asymmetric 48.2° grain boundary (5 -7 1)/(-1 -1 1) (Σ15) in L12 Al3Li by r2SCAN meta-GGA => radius of the largest sphere containing no nuclei 2.22 Å
(031) twin boundary in m-HfO₂ by r2SCAN meta-GGA => largest cavity radius, center to nearest nucleus 2.21 Å
(213̄4) twin boundary in hcp Os by r2SCAN meta-GGA => largest cavity radius, center to nearest nucleus 2.17 Å
symmetric tilt grain boundary on the (3 3 10) plane about the [11̄0] axis in MoSi₂ (C11b structure) by r2SCAN meta-GGA => largest cavity radius, center to nearest nucleus 2.15 Å